Computed values

At the HSE06-D3(BJ)//r²SCAN+rVV10 level, the reaction NH3(g) → NH2* + H* (dissociative adsorption; NH2 goes to the In atom and H to the N atom) at two top atoms that face each other across a trough (bare In and bare N) on clean InN(10-10) surface (periodic surface cell, 1.61 nm²) (remark: not checked against measurements) shows a binding energy before reaction (negative if bound) of -1.46 eV and a reaction energy relative to the separated reactants of -1.69 eV.
At the DFT-r2SCAN level, a Ga atom (bonded to 5 O; 3.84 Å from the defect) at an O vacancy (charge +2; the missing O was bonded to 2 In and 2 Ga; nearest metals In at 1.8 Å, Ga at 2.1 Å, In at 2.2 Å, Ga at 2.6 Å and Ga at 3.4 Å) in amorphous ternary oxide containing indium and gallium in a mole ratio of 2 to 1 (remark: not checked against measurements; a learned potential made the glass; includes a lasting rearrangement of the glass; without the cell's charged background, about 0.2 eV higher per unit of positive charge; with the core hole its sign may differ) shows a ΔE_B(Ga 1s, initial state) with respect to the pristine-film Ga average of -0.06 eV and an initial-state Ga 1s core-level shift (CLS) from the same atom's binding energy in the pristine structure of 0.01 eV.
At the RPBE on r²SCAN geometries level, Pt on Al's site in NbAl3 (I4/mmm) (the lowest of the inequivalent sites, rich limits set by the pure elements or spontaneous vacancies, ignoring other compounds) (remark: not checked against measurements) shows a Pt impurity formation energy in the Nb-rich limit, referenced to bulk Pt of -1.25 eV and a Pt impurity formation energy in the Al-rich limit, referenced to bulk Pt of -0.70 eV.
According to a collision-limit estimate on CCSD(T)//PBE0-D3(BJ), the gas-phase reaction RuBr → Ru + Br (remark: not checked against measurements; spin-orbit coupling is treated only roughly; the program warned about an electronic state) has an upper limit of log10 k∞ (k∞ in s⁻¹) at 200 °C of -18.0, an upper limit of log10 k∞ (k∞ in s⁻¹) at 300 °C of -12.3 and an upper limit of log10 k∞ (k∞ in s⁻¹) at 400 °C of -8.3.
According to r²SCAN+rVV10, a wurtzite Al0.86B0.14N(0001) thin film sandwiched between MoSi2(110) electrodes under short-circuit conditions (8 cation planes thick, ordered alloy with zigzag chains of the rarer cation, tetragonal MoSi2 strained to fit the film, abrupt single-domain model) (remark: not checked against measurements) has a lowest eigenvalue of the in-plane strain tensor of the electrode matched to the film (tension positive) of 2.3 % and an algebraically larger principal strain of the electrode made commensurate with the film (compression negative) of 2.9 %.
At the RPBE on r²SCAN geometries level, Zr dissolved in Al3Ru2 (I4/mmm) (rich limits from the elemental reference phases or the onset of spontaneous vacancy formation, neglecting secondary compound phases) (remark: the same calculation in r2SCAN missed its lab check; this route is in doubt) shows an activation energy for Ru-vacancy-mediated diffusion at equilibrium under Ru-rich conditions, referenced to the most stable site of 7.55 eV, an activation energy for Al-vacancy-mediated diffusion at equilibrium under Ru-rich conditions, referenced to the most stable site of 3.02 eV, an activation energy for Ru-vacancy-mediated diffusion at equilibrium under Al-rich conditions, referenced to the most stable site of 3.21 eV and an activation energy for Al-vacancy-mediated diffusion at equilibrium under Al-rich conditions, referenced to the most stable site of 4.29 eV.
According to RPBE//rev-vdW-DF2, the reaction ZrF4* + H* → ZrF3* + HF* on Si-terminated ZrSi2(021) (axes c < a < b) (remark: this method puts whole depositions too far uphill) has a ΔE_rxn (species adsorbed separately) of 1.15 eV.
At the DFT-HSE06 level, a nitrogen dopant on an oxygen site neighboring a lanthanum dopant on a hafnium site (N_O–La_Hf) in HfO4Zr (Pc) (atomically ordered alloy, global-minimum geometry for each charge state q) (remark: the pair may not be bound; its two charges lie on unlike sites or axes; not checked against measurements) shows a thermodynamic transition level ε(0/-2) relative to the valence band maximum at a hydrostatic volumetric strain of -1.5% of 2.374 eV, a thermodynamic transition level ε(0/-2) relative to the valence band maximum at a hydrostatic volumetric strain of +1.5% of 2.295 eV, a thermodynamic transition level ε(0/-2) relative to the valence band maximum under -2% biaxial strain in the (001) plane of 2.469 eV, a thermodynamic transition level ε(0/-2) relative to the valence band maximum under +2% biaxial strain in the (001) plane of 2.217 eV, a defect level E(0/-2) − E_v, uniaxially stressed along [100] to -1% strain of 2.308 eV and a defect level E(0/-2) − E_v, uniaxially stressed along [100] to +1% strain of 2.353 eV.
According to r²SCAN+rVV10, a surface Ti atom (bonded to 5 O, and to O of the adsorbate; 2.6 Å below the adsorbate-free surface's top heavy atom) beside intact adsorbed MeOH on chlorinated rutile TiO2(110), with 2.6 terminal Cl and 2.6 bridging Cl per nm² (coverage 0.87 per nm²) has a Ti-O bond length (min) of 1.91 Å, a length of the longest titanium–oxygen bond of 1.98 Å and a Ti–O bond length to the adsorbate of 2.07 Å.
At the DD-PBE0 on HSE06 geometries level, a silicon vacancy defect neighboring a sulfur dopant on a carbon site (Vac_Si–S_C) in 4H-CSi (P6_3mc) (4H polytype, charge +1, spin 3/2, on the hexagonal site of Si and the quasi-cubic site of C, about Cs symmetry, nucleus: Si with 4 C at 1.84 to 1.89 Å, 1.84 Å from the atom with the most spin) (remark: a state with opposed spins is lower; the ground state is unsure) shows a spin density integrated over the atom's Voronoi cell of 0.011 electrons.
According to ωB97X-D3(BJ), the association complex formed by SiH3OCH3 and BH3 in the gas phase before they exchange ligands to yield SiH4 and BH2OCH3 (calculated as a singlet) has a molar entropy at 298 K and 1 bar referenced to the isolated reactants of -144.9 J/(mol K) and a Hirshfeld group charge Q of the atoms originating from the first reactant of 0.31 e.
At the ωB97M-V//ωB97X-D3(BJ) level, the gas-phase oxidative addition Ir(hfac)(CO)2 + H2O → IrH(hfac)(OH)(CO)2 (hfac: hexafluoroacetylacetonate) (remark: this method missed its lab check on activation energies) shows an activation enthalpy at 298 K relative to the separated reactants on the singlet surface of 156.2 kJ mol⁻¹.
According to harmonic transition-state theory on rev-vdW-DF2, the MoSi2(110) surface step Si3H8(a) → SiH3SiHSiH3(a) + H(a) (tetragonal phase, Mo/Si-terminated) (remark: this method missed its lab check on barriers; it probably has a faster way to split) has a log10 of the reactive sticking coefficient at 300 °C of 0.0.
According to PBE0-D3(BJ)/SMD//B3LYP-D4, the water-phase oxidation of Si-H in the SiGe model cluster SiH(GeH3)2-H by H2O2 with HCl (concerted oxidation pathway, 3 extra explicit waters, 1 mol L⁻¹ pre-associated etchant) (remark: this method missed its lab check; the change with temperature is unreliable) has a log10 k (Eyring, per bond, k in s⁻¹, 80 °C, 1 M preassociated etchant) of -6.1.
At the DFT-r2SCAN level, a Zn atom (bonded to 4 O; to 5 O without the defect; 2.72 Å from the defect) at an O vacancy (charge 0; the missing O was bonded to 2 Ga and 1 Zn; nearest metals Ga at 1.5 Å, Ga at 1.6 Å, Zn at 2.7 Å, Ga at 3.0 Å and Ga at 3.5 Å) in amorphous multicomponent oxide with In, Ga and Zn cations in a mole ratio of 1:4:1 (remark: not checked against measurements; a learned potential made the glass; with the core hole its sign may differ) shows a ΔE_B(Zn 1s, initial state) with respect to the pristine-film Zn average of 0.67 eV and an initial-state Zn 1s core-level shift (CLS) from the same atom's binding energy in the pristine structure of 0.98 eV.
According to B3LYP-D4/C-PCM with no outer waters, [SbF4(OH)]²⁻ in aqueous solution (distorted tetragonal pyramidal, singlet) has a d_min(Sb–F) of 2.142 Å, a maximum Sb–F bond length of 2.182 Å and a Sb–O distance to the hydroxido ligand of 2.040 Å.
According to ωB97X-D3(BJ), the homogeneous gas-phase protolytic reaction between Pt(NH2)2F4 and NH3 producing Pt(NH2)3F3 and HF (remark: spin-contaminated; a species has a lower, rearranged form) has an activation entropy at 298 K and 1 bar relative to the separated reactants on the singlet surface of -168.7 J/(mol K) and a vibrational zero-point component of Δ‡H on the singlet PES referenced to the separated reactants of 12.2 kJ mol⁻¹.
According to optB88-vdW//rev-vdW-DF2, C2H6* → C2H5* + H* on the Al-terminated Ni2Al3(10-11) surface (remark: not checked against measurements) has a ΔE_rxn (species adsorbed separately) of -0.51 eV.
At the ωB97M-V//r²SCAN+rVV10 level, the etch step *OH + *OH → *O + H2O(g) (H2O forming from OH and a neighbouring OH; once the site has reacted with 2 HF) on bare m-HfO2(-111) surface (1.31 nm^2 surface supercell) (remark: not checked against measurements; other bonds change too; the initial surface may have a lower form; the reference surface relaxed to a lower form) shows a ΔE_rxn (to separated products) of 3.20 eV and a reaction energy to separated products at the most favourable site found of 1.47 eV.
According to r²SCAN+rVV10 with HSE06 band edges, a vanadium dopant on a cadmium site in CdMg3Te4 (P-43m) (ordered structure, atoms exchanged with the bulk elements) (remark: not checked against measurements) has a formation energy (E_F = E_g/2) of 0.94 eV and a favored charge state for the Fermi level at the gap center of 0.00 e.
At the optB86b-vdW on r²SCAN geometries level, vacancy-mediated migration of manganese in B2Ti (P6/mmm) (Ti-site species + V_Ti pair, chemical-potential range cut off by elemental precipitation or spontaneous vacancies, stability against other compounds not imposed) (remark: the same calculation in r2SCAN missed its lab check; may not be converged with the cell's size; diffusion in real samples may be far faster) shows an E_a for diffusion, equilibrium c_v, Ti-rich of 10.45 eV and an E_a for diffusion, equilibrium c_v, B-rich of 7.16 eV.
According to PBEsol on r²SCAN geometries, an Ta atom occupying an Ti site in amorphous Ti38B25N37 (site average) (remark: not checked against measurements; a learned potential made the glass; sites were chosen for an easy hop of the host's atom) has an impurity–vacancy binding energy with a neighboring V_Ti (positive values mean attraction) of 0.12 eV, an E_m into a neighbouring V_Ti of 1.76 eV and an activation energy of the vacancy hop relative to that of Ti itself (difference in barriers minus vacancy binding) of 0.40 eV.
According to r²SCAN on PBEsol geometries, randomly distributed substitutional Ti on Si sites in SiTi (Pnma) (6% of Si sites or 3.1 defects per 100 total sites, initial magnetic moments parallel) (remark: this functional tends to overestimate metals' moments; relaxed without spin) has a density of states at the Fermi level of 0.43 states/(eV atom).
At the LAK on r²SCAN geometries level, an O atom (bonded to 2 In, 1 Ga and 1 Zn; 3.08 Å from the defect) at an O vacancy holding two H (charge +2; as one H on metal and a hydroxyl; the missing O was bonded to 2 Ga and 1 Zn; nearest metals Ga at 1.7 Å, Zn at 2.1 Å, Ga at 2.9 Å, Ga at 3.1 Å and Zn at 3.3 Å) in amorphous In-Ga-Zn oxide (In:Ga:Zn = 1:2:1) (remark: such values missed their lab check; a learned potential made the glass; includes a lasting rearrangement of the glass) shows an electric quadrupole coupling constant C_Q of the O-17 nucleus of -1.66 MHz.
At the rev-vdW-DF2//r²SCAN+rVV10 level, the reaction NH3(g) → NH2* + H* (dissociative adsorption; NH2 goes to the Ga atom and H to the N atom) at two bonded surface atoms (bare Ga and bare N) on bare GaN (10-10) slab subjected to −1.5% in-plane strain (periodic surface cell, 1.28 nm²) (remark: not checked against measurements) shows a binding energy before reaction (negative if bound) of -1.56 eV and an energy of reaction from isolated reactants to product, at the best site identified of -1.96 eV.
According to r²SCAN+rVV10, a zero-bias junction of w-AlN(0001) with Ti-terminated TiN(111) on both sides (8 cation planes thick, rock-salt TiN strained to fit the film, abrupt single-domain model, with 1/3 N added for each outermost cation at its top interface, polarized toward the top interface, at the interface that the polarization points toward) (remark: not checked against measurements) has a d_int (last cation plane of the film to first plane of the electrode) of 2.81 Å, a corrugation of the electrode plane nearest the film of 0.00 Å, an electrode Bader charge (half nearest the interface) of 6.90 e/nm², a mean Bader charge q_Bader of the film's outermost N of -2.26 e and a z(outermost N) − z(outermost cations) in the film (z pointing outward) of 1.73 Å.
At the PBEsol on HSE06 geometries level, a nitrogen dopant on an oxygen site neighboring a germanium dopant on a zirconium site (N_O–Ge_Zr) in monoclinic O2Zr (charge 0, spin 1/2, on the O site with 3 Zr at a mean 2.09 Å, about C1 symmetry, nucleus: O with 1 Ge at 2.00 Å and 3 Zr at 2.18 to 2.34 Å, 2.9 Å from the atom with the most spin) (remark: this charge is never the stable one) shows a ¹⁷O A_iso of -2.10 MHz, a ¹⁷O dipolar hyperfine coupling T (A∥ = a_iso + 2T) of -3.18 MHz, an electric quadrupole interaction constant eQV_zz/h of O-17 of -3.21 MHz and a spin density integrated over the atom's Voronoi cell of 0.018 electrons.
According to rev-vdW-DF2, the reaction Ru(CH2CHCH2)2(cod)* + O* → Ru(cyclo[CCH2CH2CHCHCH2CH2CH])(CH2CHCH2)2* + OH* on Ru(0001) precovered with 7.5 O per nm² (1.59 nm² cell, cod: 1,5-cyclooctadiene) (remark: the barrier may be too high, as the path starts above the reactants' lowest state) has a length of the breaking C-H bond in the transition state of 1.41 Å, a forming H-O bond distance at the TS of 1.25 Å, a ν‡ (magnitude of the imaginary frequency, fixed slab) of 1349 cm⁻¹, a q_ads(TS), net Bader charge of -0.48 e and a ΔZPE‡ (forward) of -0.22 eV.
According to optB88-vdW//rev-vdW-DF2, the reaction Rh(cod)(Cp)* + O* → Rh(cyclo[CCHCHCHCH])(cod)* + OH* on Rh(211) precovered with 7.9 O per nm² (1.78 nm² cell, cod: 1,5-cyclooctadiene) (remark: the same calculation in rev-vdW-DF2 missed its lab check on clean surfaces' barriers; the surface itself rearranges; the layer rearranges into a higher form than its reference, and a lower one may exist; an adsorbate's ring lies on the surface, and has nearly left its metal) has an activation energy E_a (reference: reactants adsorbed separately) of 0.91 eV.
According to DFT-PBEsol, a 5-atom Co cluster on α-cristobalite SiO2(101) with 4.9 Si-H per nm² (lowest form found, unreacted with the surface) (remark: the same calculation in r2SCAN+rVV10 missed its lab check; may include a change of the surface itself; rests on an intact structure that is metastable against reacting with the surface; the heaped form may be barely stable, or a saddle) has an energy gain per atom on clustering of isolated adatoms (positive if clustering is favourable) of 2.85 eV, an energy per metal atom referenced to the bulk phase of the metal of 2.56 eV, a binding energy per atom relative to free atoms (positive = bound) of 3.26 eV and an energy to split into supported clusters of 3 and 2 atoms of 3.34 eV.
At the PBEsol on r²SCAN+rVV10 geometries level, a freestanding ZrO2 membrane with (111) faces and 6 cation layers, derived from the polar oIII polymorph (Pca2_1) (polar axis c, 1 × (OH⁻ on +P face, H⁺ on −P face) per 46 Å² cell, 1 Sr on Zr sites and 1 O vacancy per cell, dopants in the outermost cation plane on the positive side) (remark: not checked against measurements; includes a lasting rearrangement of the host; sensitive to the arrangement of H) shows a doping-induced shift of the vacuum level at the positive polar face relative to that at the negative polar face of -0.83 eV.
At the DFT-r2SCAN level, an O atom (bonded to 1 In, 1 Ga and 2 Zn; 2.85 Å from the defect) at an O vacancy with one H 3.5 Å away (charge -1; as H on metal; the missing O was bonded to 2 In and 1 Zn; the metals nearest to the vacant site are In at 1.6 Å, Zn at 1.7 Å, Zn at 1.8 Å, In at 3.6 Å and Zn at 4.0 Å) in amorphous multicomponent oxide with In, Ga and Zn cations in a mole ratio of 2:1:2 (remark: such values missed their lab check; a learned potential made the glass; metals trap two of the electrons, and in HSE06 such forms are almost never as stable as charge +1) shows an electric quadrupole coupling constant C_Q of the O-17 nucleus of 1.70 MHz and a η_Q of 0.64.